{"compound": "Nb8O", "space_group": "Fmmm", "system": "(102) surface", "method": "DFT-r2SCAN", "WF [eV]": 4.39}
{"compound": "Ga2GeO5", "space_group": "P6/m", "method": "DFT-r2SCAN", "ΔEf [eV atom⁻¹]": -1.91}
{"compound": "Cs2Ir9Al7Sb2", "space_group": "P4/nmm, #129", "method": "r²SCAN+rVV10", "net magnetic moment μ [μ_B/atom]": 0.00}
{"compound": "Mg2Sn7Te10", "space_group": "P-3m1, #164", "method": "DFT-r2SCAN", "cohesive energy Ec [eV atom⁻¹]": 2.97, "electronic DOS g(EF) [per eV per atom]": 0.287}
{"compound": "Ca3Lu2Ge5", "space_group": "Pnma, #62", "system": "(110) surface", "method": "DFT-r2SCAN", "WF [eV]": 3.44}
{"compound": "Nb13O33", "space_group": "C2, #5", "method": "DFT-r2SCAN", "density ρ [g/cc]": 4.50, "energy relative to the most stable decomposition products [meV atom⁻¹]": 32, "cohesive energy Ec [eV atom⁻¹]": 6.68, "electronic DOS g(EF) [per eV per atom]": 0.17}
{"compound": "monoclinic zirconium oxide", "experimental value": "shear modulus = 97 GPa (baddeleyite), Young's modulus = 250 GPa (monoclinic)", "method": "DFT-r2SCAN", "modulus of rigidity (G) [GPa]": 92, "Young's modulus E [GPa]": 236}
{"compound": "Cd4Ti8N7", "space_group": "P-3m1", "method": "DFT-PBEsol", "ΔEf [eV atom⁻¹]": -1.46}
{"compound": "delafossite platinum cobalt oxide", "method": "r²SCAN+U", "average volume per atom [Å3/atom]": 10.3}
{"compound": "CsNi2Si2", "space_group": "I4/mmm, #139", "method": "DFT-r2SCAN", "modulus of rigidity (G) [GPa]": 12, "Young's modulus E [GPa]": 32}
{"compound": "B2AsP", "space_group": "Pna21, #33", "system": "H in an interstitial position (H_i)", "method": "the study of a defect (r²SCAN, against HSE06's band edges)", "defect formation energy at mid-gap under the most favorable growth conditions [eV]": 2.86}
{"compound": "V7SiO20", "space_group": "P-1", "method": "r²SCAN+U", "average volume per atom [Å3/atom]": 14.6}